Calculated properties

CsRbSr2Cl6 [Cmmm]; rev-vdW-DF2 (remark: doubtful: the cell and its end members may not have kept one structure); excess enthalpy over a mechanical mixture of P4/mbm CsSrCl₃ and P4/mbm RbSrCl₃ 1.637 meV per atom